Calculated properties

Within r²SCAN, a neutral Cu vacancy defect (Vac(Cu)) in tetragonal HfPd2Cu in No. 123 (32-atom cell, from the pure elements) is found to have an energy of formation of 0.76 eV.

Within r2SCAN+SOC, a neutral La antisite on the Ir site (La(Ir)) in trigonal SrLaIr in No. 156 (27-atom cell, from the pure elements) (remark: doubtful: it includes the strain energy of another functional's geometry) is found to have an energy of formation of 1.80 eV.